First-principles data

According to r2SCAN+D4, Au3PS4 (No. 121) has a density of electronic states g(E) within roughly 0.2 eV on either side of the Fermi level of 0.035 states/eV per atom.
At the PBEsol+D3(BJ) level, strontium zinc aluminum silicide (Sr3ZnAl3Si2) (No. 189) (remark: doubtful) shows a density of electronic states g(E) within roughly 0.2 eV on either side of the Fermi level of 0.418 states/eV per atom.